Calculated properties

compound & case & method & remark & total electron ionization cross section at 10 eV [Å²] & total electron ionization cross section at 12 eV [Å²] & total electron ionization cross section at 15 eV [Å²] & total electron ionization cross section at 20 eV [Å²] & total electron ionization cross section at 30 eV [Å²] & total electron ionization cross section at 50 eV [Å²] \\
\hline
gaseous TeHPh & name: hydrido(phenyl)tellurium & binary-encounter-Bethe (BEB) theory on G0W0 levels//ωB97X-D3(BJ) & not checked against measurements & 0.823 & 2.28 & 4.96 & 9.38 & 15.3 & 19.5 \\